compound & space group & case & functional & remark & result \\
\hline
GeSi5 & P-3m1, No. 164 & bismuth incorporated on the germanium sublattice (Bi_Ge), 1 in 8 & RPBE & doubtful: it includes the strain energy of another functional's geometry & substitution energy 1.66 eV \\
ZrTaAlC & P-3m1 & Pb substituting for Al, 12.5% Pb & PBE & - & lattice constant a 3.218 Å; lattice constant c 14.32 Å; mean distance from the doped site to its 12 nearest neighbours 3.121 Å; change in volume per atom 1.128 % \\